{"compound": "Zn4Sn4PNAs6", "space_group": "P1", "method": "r2SCAN meta-GGA", "remark": "doubtful: it includes the strain energy of another functional's geometry", "energy of mixing ΔE_mix (reference states: Zn2Sn2PAs3 and Zn2Sn2NAs3, both in space group C2) [meV atom⁻¹]": 14.65}